Computed values

compound & case & theory & remark & log10 surface reaction rate constant (s⁻¹, from the adsorbed state, 300 °C) & log10 surface reaction rate constant (s⁻¹, from the adsorbed state, 400 °C) \\
\hline
Si(100)-(2×1), with one H on each dimer atom & reaction Si-H* + AlMeCl2 → Si-AlCl2* + CH4 (ligand exchange on a hydrogen-ended surface), 1.18 nm² cell & transition-state theory on HSE06-D3(BJ)//r2SCAN+rVV10 with a CCSD(T) cluster correction & not checked against measurements & -1.6 & 0.5 \\